First-principles data

1. WTa (Cmmm, No. 65): MACE-MPA-0 (machine-learned potential) formation energy -0.07 eV per atom
2. GaSb-I, +3% uniaxial strain along [111]: PET-OMAD-S (machine-learned potential) lowest optical phonon at the zone centre (negative if imaginary) 204.5 cm⁻¹